Computed values

EAM (force field) run on dhcp Co(0001) slab, 6.1 Å film finished: surface energy = 2.40 J/m²; vs lab value: Co (Fm-3m): mean surface energy = 2.282 J/m² (high temperature, near melting point)
PET-OMat-S (machine-learned potential) run on hexagonal NiCu(11-20) slab (No. 187), 4.9 Å film finished: surface energy = 2.11 J/m²
DFT-PBEsol run on trigonal Ti2NbN3(10-10) slab (No. 164), 10.4 Å film finished: surface energy = 2.79 J/m²
WC run on orthorhombic MgGeN2 (Pna21), (100) surface, 5.5 Å film (remark: doubtful: it includes the strain energy of another functional's geometry) finished: surface energy = 1.80 J/m²
DFT (LDA) run on monoclinic GeSiN2O(010) slab (No. 9), 11.3 Å film (remark: doubtful: it includes the strain energy of another functional's geometry) finished: surface energy = 2.07 J/m²
PET-OMat-S (machine-learned potential) run on cubic LaH3(110) slab, 11.7 Å film finished: surface energy = 0.70 J/m²
rev-vdW-DF2 run on body-centered cubic Nb(111) slab, 6.6 Å film (remark: doubtful: it includes the strain energy of another functional's geometry) finished: surface energy = 2.70 J/m²; vs lab value: Nb (Im-3m): mean surface energy = 2.1 J/m² (high temperature, near melting point)
DFT-r2SCAN run on orthorhombic GeSiO4(100) slab (No. 31), 8.3 Å film (remark: doubtful: it includes the strain energy of another functional's geometry) finished: surface energy = 2.38 J/m²
revPBE run on LiFeAs (P4/nmm), (100) surface, 3.8 Å film (remark: doubtful: it includes the strain energy of another functional's geometry) finished: surface energy = 0.92 J/m²
SCAN run on monoclinic Ti2SiGe(100) slab (No. 12), 8.7 Å film (remark: doubtful: it includes the strain energy of another functional's geometry) finished: surface energy = 1.17 J/m²
PET-MAD-S 1.6 (machine-learned potential) run on monoclinic Ge2Sb2Te5(010) slab (No. 8), 6.0 Å film finished: surface energy = 0.08 J/m²
PET-OMAD-S (machine-learned potential) run on quartz-type GeO2(0001) slab, 11.6 Å film finished: surface energy = 0.58 J/m²
SevenNet-l3i5 (machine-learned potential) run on tetragonal SrTiO3(100) slab (No. 140), 8.2 Å film finished: surface energy = 0.98 J/m²
SCAN run on NaBeAs (P63/mmc), (11-20) surface, 3.8 Å film (remark: doubtful: it includes the strain energy of another functional's geometry) finished: surface energy = 0.82 J/m²
DFT-PBE run on tetragonal YAgTe2(100) slab (No. 113), 17.3 Å film (remark: doubtful: it includes the strain energy of another functional's geometry) finished: surface energy = 0.36 J/m²
PET-OMat-S (machine-learned potential) run on trigonal MgCdS2(11-20) slab (No. 156), 8.2 Å film finished: surface energy = 0.41 J/m²